Calculated properties

SnCs₅As₃ (space group Pnma)
functional: r2SCAN+rVV10
shear elastic modulus: 7.2 GPa
E-modulus: 18.9 GPa

Ge₄Se₃S (space group R3m)
functional: r²SCAN
shear elastic modulus: 20 GPa
E-modulus: 50 GPa

CaHfO3 (space group Cmcm)
functional: r²SCAN
shear elastic modulus: 78 GPa
E-modulus: 199 GPa

AlGaMgO₄ (space group P4₁22)
functional: r²SCAN
shear elastic modulus: 96 GPa
E-modulus: 246 GPa

SnGaCsTe₄ (space group P4/n)
functional: r2SCAN+rVV10
shear elastic modulus: 5 GPa
E-modulus: 11 GPa

GaZnLi₂ (space group P4̄3m)
functional: r²SCAN
shear elastic modulus: 31 GPa
E-modulus: 77 GPa

Zn₃Mg₂Lu₂Ba₃O₁₁ (space group F4̄3m)
functional: r²SCAN
shear elastic modulus: 49 GPa
E-modulus: 128 GPa

Y2Pd2O7 (space group Fd-3m)
functional: r²SCAN
shear elastic modulus: 102 GPa
E-modulus: 261 GPa

VSbO₃ (space group Pnma)
functional: r2SCAN+U
shear elastic modulus: 72 GPa
E-modulus: 187 GPa

indium(II) sulfide (InS) (space group Immm)
functional: r²SCAN
shear elastic modulus: 20 GPa
E-modulus: 52 GPa

PtLi₂H₃ (space group Immm)
functional: r²SCAN
shear elastic modulus: 34 GPa
E-modulus: 84 GPa

NiK₂O₂ (space group I4/mmm)
functional: r2SCAN+U
shear elastic modulus: 16 GPa
E-modulus: 42 GPa